Crystal & Symmetry & Theory & Volume [Å3/atom] \\
\hline
monoclinic K$_{2}$Tl$_{2}$PbCl$_{6}$ & C2/m & r2SCAN+rVV10 & 33.0 \\
PbTiWO6 & P-31c & r²SCAN & 13.8 \\
orthorhombic Ce$_{2}$Co$_{3}$Ge$_{5}$ & Ibam & r²SCAN & 16.7 \\
Cs4Rb2ZnFeO5 & Cm & r2SCAN+U & 24.3 \\